We ran the RPA on the volume (on r²SCAN's orbitals) on Li4SrP3 [I4/mmm] and found that its volume by the RPA is 17.50 Å³ per atom.